Calculated properties

Compound	Symmetry	Case	Theory	Remark	²⁷Al quadrupolar coupling constant [MHz]
AlN (aluminium nitride)	-	Si_Al-Ti_Al associate, charge +1, spin 1/2, about C1 symmetry, nucleus: Al with 4 N at 1.88 to 1.90 Å, 3.02 Å from the atom with the most spin	PBEsol on HSE06 geometries	the sign means little, as η is near 1	2.73
alpha-Al2O3	R-3c	C on Al's site next to F on O's site, charge +3, spin 1/2, about C1 symmetry, nucleus: Al with 6 O at 1.83 to 2.00 Å, 1.88 Å from the atom with the most spin	r2SCAN on HSE06 geometries	the sign means little, as η is near 1	2.44